Calculations on interstitial Sn in monoclinic HfO2 in P21/c (in the lowest form on its migration path) with r2SCAN (remark: not checked against measurements) yield a V_rel (q = 0) of 20.1 Å³. With rev-vdW-DF2//r2SCAN+rVV10, we obtain for the reaction Hf(OtBu)4 → C16H35HfO4* + H* (by C-H scission; Hf(OtBu)4 = tetrakis(tert-butoxo)hafnium) at a full inhibitor layer of ethanol (bound by EtOH → C2H5O* + ½ H2; 5.7 per nm²), less one molecule per cell, on clean Ru(0001) surface (1.57 nm² supercell) (remark: not checked against measurements; the inhibitors move aside, over an unknown barrier) a ΔE_rxn (separated reactants → adsorbed products) of -0.02 eV. With r2SCAN, we obtain for an O atom (bonded to 1 In and 2 Ga; 2.62 Å from the defect) at an O vacancy (charge 0; the missing O was bonded to 1 In, 2 Ga and 1 Zn; nearest metals Zn at 1.5 Å, Ga at 1.7 Å, Ga at 2.3 Å, In at 2.4 Å and Ga at 3.7 Å) in reduced-density amorphous InGaZnO4 (ρ = 5.53 g cm⁻³) (remark: such values missed their lab check; a learned potential made the glass) an electric quadrupole coupling constant C_Q of the O-17 nucleus of 6.10 MHz and a ηQ of 0.53. Calculations on gaseous InClBr2 (name: dibromochloroindium) with r2SCAN-D4//ωB97X-D3(BJ) (remark: not checked against measurements) yield a vertical ionisation energy (VIE) of 10.37 eV, an IP_ad of 10.15 eV, a vertical EA of 1.26 eV, an EA_ad of 2.53 eV and an anion vertical detachment energy of 3.39 eV.